Computed values

When cubic W<sub>6</sub>PtAl (space group No. 200) (+0.5% biaxial strain in the (001) plane) is calculated with PBE, the density of states within about 0.2 eV of the Fermi energy is 0.436 states/eV per atom, the energy relative to the unstrained structure is 1.472 meV/atom and the ⟨σ<sub>∥</sub>⟩ (tension positive) is 3.063 GPa.

When tetragonal RuFe<sub>2</sub>Ni (space group No. 123) is calculated with PBE, the density of states within about 0.2 eV of the Fermi energy is 1.669 states/eV per atom, the degree of spin polarisation around E<sub>F</sub> is -24.56 % and the largest atomic spin magnetic moment is 2.740 μ_B.